First-principles data

formula  symmetry  system  method  remark  surface energy [J/m2]  experiment
tetragonal ZrO2 (100) surface  -  7.2 Å film  LAK  doubtful: it includes the strain energy of another functional's geometry  1.23  ZrO2 (tetragonal, P42/nmc): mean surface energy = 0.9 J/m² (powder, nanostructure, surface enthalpy, nanocrystalline, area from XRD crystallite size, oxide melt solution calorimetry)
HfTa2C3 (10-10) surface  P-3m1  11.0 Å film  PBEsol  -  4.09  -
Zr5Te4 (110) surface  I4/m  15.2 Å film  PET-OMAD-S (machine-learned potential)  -  0.59  -
beta-Si3N4  P63/m  (0001) surface, 7.3 Å film  non-SCC DFTB (tight binding)  -  1.63  Si3N4 (phase not stated): mean surface energy = 1.8 J/m² (clean powder)